According to HSEsol, the (110) surface plane of perite PbBiO2Cl (20.4 Å thick layer) has a CBM depth below vacuum of 2.90 eV.
According to LDA, an isolated sheet of FeOCl-type zirconium nitride chloride (2-layer slab) has a CBM depth below vacuum of 4.95 eV.
At the rVV10 level, a sheet of VSn2S5Se in Cm (1 layer) (remark: doubtful) shows a CBM depth below vacuum of 6.10 eV.
At the r2SCAN level, the (110) surface plane of barium chromate (BaCrO4) in I4_1/amd, no. 141 (11.1 Å thick layer) shows a CBM depth below vacuum of 4.51 eV.
According to LDA, the (100) surface of InAlTe3 in P21/c (12.4 Å film) has a CBM depth below vacuum of 4.75 eV.
According to HSE06, the (110) surface plane of TiVO4 (titanium vanadium oxide) in Pmc2_1, no. 26 (10.4 Å thick layer) has a CBM depth below vacuum of 4.72 eV.
According to LDA, an isolated sheet of InGaSe3 (indium gallium selenide) in P2_1/m, no. 11 (layer count 1) (remark: doubtful) has a CBM depth below vacuum of 4.99 eV.
According to LAK, the (001) surface of IrAsTe in P21/c (9.3 Å film) has a CBM depth below vacuum of 4.49 eV.
According to r2SCAN, the (100) surface plane of LaYO2Te in I4mm, no. 107 (8.0 Å thick layer) has a CBM depth below vacuum of 1.17 eV.
According to r2SCAN+rVV10, a sheet of Mg2SeI2 has a CBM depth below vacuum of 3.26 eV.
At the PBEsol level, a substitutional As impurity at the Se site (site 1 of 2) in a sheet of In2SSe2 (1 in every 8 substituted) (remark: doubtful) shows a CBM depth below vacuum of 5.37 eV.
According to PBEsol, the (010) surface plane of InAl2P2As in Cm, no. 8 (8.0 Å thick layer) has a CBM depth below vacuum of 4.22 eV.